gaseous NO (name: nitric oxide) was studied in r2SCAN-D4//ωB97X-D3(BJ) (remark: not checked against measurements), where its vertical ionization energy equals 10.02 eV, its adiabatic ionization energy equals 9.59 eV and its anion vertical detachment energy equals 0.73 eV.